Calculated properties

With PBE0-D3(BJ) on r2SCAN+rVV10 geometries, we obtain for the reaction In-O + HBr → In-Br + H-O of one molecule with one In-O bond in amorphous InGaZnO4 (at one 2.07 Å bond picked for a low product, with the attacked In bonded to 6 O, and the leaving O to 1 Ga and 2 In at angles of 98° and 159° to the bond) (remark: a learned potential made the glass; the molecule falls apart with no barrier) a theoretical Eg(Γ) of the product cell of 3.46 eV.
Calculations on V_O in a-In-Ga-Sn-O (In:Ga:Sn = 4:1:1) (Fermi level at the conduction band minimum, against ½O2) with r²SCAN (remark: a learned potential made the glass; not checked against measurements; some of its traps are shallow in r2SCAN, and may ionise in a larger cell) yield a root-mean-square deviation of the formation energy from its site average, charge 0 of 0.48 eV.